HSE06@PBE gives Zn4S3Te (Cm) a calculated minimum direct energy gap of 1.693 eV.